PBE+U predicts that Rb2CrSi3O9 (P1) has a mean atomic volume of 15 Å^3/atom.
PET-OMat-S (machine-learned potential) predicts that B2NP (Cm) has a mean atomic volume of 9 Å^3/atom.